DFT results

PdCu4Au2 intermetallic (space group No. 115)
functional: PET-MAD-S 1.6 (machine-learned potential)
K0: 128 GPa

LiRuNiGa intermetallic (space group No. 216)
functional: vdW-DF2
D(E) averaged from about 0.4 eV below to about 0.4 eV above EF: 0.900 states/eV per atom

ordered AlAs0.5P0.5 (space group No. 187), superlattice with 1/1 periodicity
functional: PET-MAD-S 1.6 (machine-learned potential)
atomic volume: 17.1 Å^3/atom

BaCaAg (space group Cmcm)
functional: DFT (r2SCAN)
atomic volume: 37.1 Å^3/atom

scandium cobalt carbide (ScCoC2) (space group No. 38)
functional: HISS
D(E) averaged from about 0.4 eV below to about 0.4 eV above EF: 0.173 states/eV per atom

ScSe2 (space group P4/nmm)
functional: DFT (PBEsol)
formation energy from the elements: -1.36 eV atom⁻¹

ScTiAu2 (space group P2/m), 2 + 2 superlattice
functional: SevenNet-l3i5 (machine-learned potential)
formation energy from the elements: -0.61 eV atom⁻¹

MgAt2 (space group I-42d)
functional: DFT (PBEsol)
formation energy from the elements: -0.94 eV atom⁻¹

TaCoNiAl (space group R-3m), 2 + 2 superlattice
functional: DFT (r2SCAN)
polycrystalline P-wave velocity: 5.450 km/s
polycrystalline shear wave velocity: 2.711 km/s
elastic-constant Debye temperature TD: 384.2 K

Pt5Sn intermetallic (space group No. 65)
functional: DFT (PBEsol)
theoretical band gap: 0.00 eV

In3Ga3P4As2 (space group C222), 1 + 1 superlattice
functional: hybrid DFT (HSE06)
density: 4.824 g cm⁻³
mean nearest-neighbor separation: 2.448 Å
lattice constant a: 5.728 Å
lattice parameter b: 17.21 Å
cell length c: 5.779 Å
avg. distance from In to its 4 NNs: 2.558 Å

tantalum niobium carbide (Ta2Nb2C3) (space group No. 160), superlattice with 4/4 periodicity
functional: r2SCAN+SOC
D(E) averaged from about 0.4 eV below to about 0.4 eV above EF: 0.276 states/eV per atom